DFT-HSE06 gives P_Si + H near the SiO2/Si(001) interface (depth in Si = 7.8 Å, relative to interface 1) (remark: one site in one model; the passivant doesn't stay bonded at the defect; not checked against measurements) an E_bind (isolated H atom reference, EF = E_VBM(Si), > 0 if bound) of 1.02 eV, a binding energy Eb with respect to a free H atom (EF at Si mid-gap, Eb > 0 if bound) of 1.08 eV and a BE relative to gas-phase atomic H (EC − EF = 0 in Si, positive = favorable binding) of 1.64 eV.
HISS gives N on O's site with added H near the interface of amorphous SiO2 on amorphous InGaZnO4 (model 2) (depth in a-InGaZnO4 = 1.5 Å, relative to interface 1) (remark: one site in one model; includes a wider rearrangement of the stack; a lower state of another sort isn't counted; an unsure charge correction; the passivant doesn't stay bonded at the defect; a nearby site is lower; its depth differs with its charge; not checked against measurements) an E_bind of H (isolated-atom reference, positive = stable against loss of the atom), EF at the amorphous InGaZnO4 VBM of 5.63 eV.
DFT-r2SCAN predicts that C substituting for O, with H added, near the a-HfO2/a-InGaZn4O7 interface (depth in a-InGaZn4O7 = 3.7 Å, relative to interface 1) (remark: one site in one model; includes a wider rearrangement of the stack; an unsure charge correction; not checked against measurements) has an energy gain on capture of a free H atom (positive if bound) without change of the charge state +4 of 1.00 eV.
DFT-HSE06 predicts that a Si vacancy with added H near the interface of pseudomorphic Si0.5Ge0.5 on Si(001) (depth in Si = 3.4 Å, relative to interface 1) (remark: one site in one model; not checked against measurements) has an energy gain on capture of a free H atom (positive if bound) without change of the charge state +1 of 3.09 eV, an energy gain on capture of a free H atom (positive if bound) without change of the charge state 0 of 3.04 eV, an energy gain on capture of a free H atom (positive if bound) without change of the charge state -2 of 2.62 eV, a binding energy relative to an isolated H atom (positive if bound) with the Fermi level at the valence band maximum of Si0.5Ge0.5 of 3.04 eV, an energy gain on capture of a neutral H atom from vacuum (Fermi level at the centre of the Si0.5Ge0.5 gap, positive if exothermic) of 2.99 eV and a hydrogen binding energy referenced to the isolated atom in the n-type limit (Fermi energy at the CBM of Si0.5Ge0.5, positive if favorable) of 2.62 eV.
HISS predicts that V_Si plus added H close to the interface between HfO2 and Si(001) (depth 3.1 Å in the Si, upper (001) face against HfO2, interface 1) (remark: one site in one model; includes a wider rearrangement of the stack; the carrier is trapped on other atoms nearby; the passivant doesn't stay bonded at the defect; the defect moves or rebonds away from this site; its depth differs with its charge; not checked against measurements) has an energy gain on capture of a free H atom (positive if bound) without change of the charge state +1 of 2.77 eV.
HISS gives V_O with added H near the a-ZrO2/a-Al2O3 interface (depth in a-ZrO2 = 1.8 Å, relative to interface 1) (remark: one site in one model; a lower structure may be missing; the passivant doesn't stay bonded at the defect; its depth differs with its charge; not checked against measurements) an energy gain on capture of a free H atom (positive if bound) without change of the charge state +2 of 0.42 eV, an E_bind of H (isolated-atom reference, positive = stable against loss of the atom), EF at the amorphous ZrO2 VBM of 5.24 eV and a hydrogen binding energy (positive when bound, relative to the free atom) for a midgap Fermi level in amorphous ZrO2 of 2.31 eV.
HISS predicts that an N dangling bond (backed by two Si and one Ga) with added H near the interface of Si3N4 on the polar faces of Al0.25Ga0.75N (1.1 Å into the amorphous Si3N4 from interface 1, the metal face, (0001), of Al0.25Ga0.75N against Si3N4) (remark: one site in one model; a lower structure may be missing; not checked against measurements) has an energy gain on capture of a free H atom (positive if bound) without change of the charge state 0 of 4.32 eV, an energy gain on capture of a neutral H atom from vacuum (Fermi level at the centre of the Al0.25Ga0.75N gap, positive if exothermic) of 4.16 eV and a hydrogen binding energy referenced to the isolated atom in the n-type limit (Fermi energy at the CBM of Al0.25Ga0.75N, positive if favorable) of 1.86 eV.
DFT-HSE06 gives P substituting for C, plus added H, near the SiO2/4H-SiC(11-20) interface (depth 2.1 Å in 4H-SiC, interface 1) (remark: one site in one model; not checked against measurements) an energy gain on capture of a free H atom (positive if bound) without change of the charge state 0 of 2.53 eV, an energy gain on capture of a free H atom (positive if bound) without change of the charge state -1 of 0.77 eV, a H removal energy referenced to the free atom at EF = (Ec + Ev)/2 of 4H-SiC (positive if bound) of 2.53 eV and an Eb vs. free H atom (EF = Ec of 4H-SiC, > 0 if bound) of 1.70 eV.
DFT-HSE06 predicts that an O vacancy complexed with added hydrogen near the interface of a HfSiO4 film with its Si(001) substrate (0.4 Å deep in a-HfSiO4 from interface 1 (top (001) surface of Si)) (remark: one site in one model; not checked against measurements) has an energy gain on capture of a free H atom (positive if bound) without change of the charge state +1 of 3.18 eV, an E_bind (isolated H atom reference, EF = E_VBM(Si), > 0 if bound) of 3.14 eV, a binding energy Eb with respect to a free H atom (EF at Si mid-gap, Eb > 0 if bound) of 2.58 eV and a BE relative to gas-phase atomic H (EC − EF = 0 in Si, positive = favorable binding) of 2.02 eV.
DFT-r2SCAN predicts that N on O's site with added H near the interface of amorphous Al2O3 on amorphous InGaZn4O7 (0.3 Å into the amorphous Al2O3 from interface 1) (remark: one site in one model; includes a wider rearrangement of the stack; not checked against measurements) has an energy gain on capture of a free H atom (positive if bound) without change of the charge state 0 of 4.37 eV.
DFT-r2SCAN predicts that (V_O + H) near the interface of amorphous SiO2 with overlying orthorhombic Hf0.5Zr0.5O2(100) (depth in a-SiO2 = 5.7 Å, relative to interface 1) (remark: one site in one model; includes a wider rearrangement of the stack; not checked against measurements) has an energy gain on capture of a free H atom (positive if bound) without change of the charge state +1 of 3.03 eV and a binding energy (positive if bound) relative to a free H atom (Fermi level at mid-gap of orthorhombic Hf0.5Zr0.5O2) of 2.73 eV.
DFT-HSE06 gives an N dangling bond (back-bonded to two Si atoms) with added H near the Si3N4/Si(001) interface (depth in Si = 0.6 Å, relative to interface 1) (remark: one site in one model; a lower structure may be missing; this method missed its lab check) an energy gain on capture of a free H atom (positive if bound) without change of the charge state 0 of 4.09 eV, an E_bind (isolated H atom reference, EF = E_VBM(Si), > 0 if bound) of 4.09 eV, a binding energy Eb with respect to a free H atom (EF at Si mid-gap, Eb > 0 if bound) of 3.80 eV and a BE relative to gas-phase atomic H (EC − EF = 0 in Si, positive = favorable binding) of 3.24 eV.
DFT-r2SCAN predicts that V_O with added H near the a-La2O3/a-SiO2 interface (depth in a-La2O3 = 3.1 Å, relative to interface 1) (remark: one site in one model; a lower structure may be missing; the passivant doesn't stay bonded at the defect; includes a wider rearrangement of the stack; not checked against measurements) has an E_bind of H (isolated-atom reference, positive = stable against loss of the atom), EF at the amorphous La2O3 VBM of 5.01 eV and a hydrogen binding energy (positive when bound, relative to the free atom) for a midgap Fermi level in amorphous La2O3 of 3.15 eV.
DFT-r2SCAN gives W on Ga's site with added H near the interface of amorphous Al2O3 on β-Ga2O3(-201) (0.3 Å from interface 1 on the β-Ga2O3 side) (remark: one site in one model; the passivant doesn't stay bonded at the defect; not checked against measurements) an energy gain on capture of a free H atom (positive if bound) without change of the charge state +3 of 2.33 eV, an energy gain on capture of a free H atom (positive if bound) without change of the charge state +2 of 1.60 eV, a binding energy (positive if bound) relative to a free H atom (Fermi level at the VBM of β-Ga2O3) of 4.23 eV and a binding energy (positive if bound) relative to a free H atom (Fermi level at mid-gap of β-Ga2O3) of 2.72 eV.
DFT-r2SCAN gives N substituting for O, with H added, near the a-Al2O3/a-InGaZnO4 interface (depth in a-InGaZnO4 = 2.5 Å, relative to interface 1) (remark: one site in one model; includes a wider rearrangement of the stack; the passivant doesn't stay bonded at the defect; not checked against measurements) an energy gain on capture of a free H atom (positive if bound) without change of the charge state +5 of 3.39 eV.
DFT-r2SCAN predicts that the near-interfacial C-on-O defect (H added) in Al2O3 (amorphous) on In2O3(001) (bixbyite) (depth in a-Al2O3 = 0.4 Å, relative to interface 1) (remark: one site in one model; the defect moves or rebonds away from this site; the passivant doesn't stay bonded at the defect; includes a wider rearrangement of the stack; an unsure charge correction; its depth differs with its charge; not checked against measurements) has an energy gain on capture of a free H atom (positive if bound) without change of the charge state +6 of 3.29 eV.